First-principles data

ordered In0.8Ga0.2P0.8As0.2 (Imm2), (0 1 0) surface plane, 8.2 Å slab / r2SCAN / electron affinity 3.94 eV
MgRh2Pt (P4/mmm), Ca substituting for Mg, 1 in 8 / HSE06 / substitution energy 0.69 eV
Sn5BiSe6 (C2/m), (010) surface, 12.4 Å film / r2SCAN / surface energy 0.21 J/m2
CsO3Br (R3m) / PBEsol / volume 19.7 Å³/atom